Calculated properties

When diffusion of Sn along the (11-22)[1-100] symmetric tilt GB in hcp Ru is calculated with DFT (PBEsol) (remark: the same calculation in r2SCAN missed its lab check), the segregation energy relative to the most stable site in bulk Ru (negative = favourable) is -0.58 eV.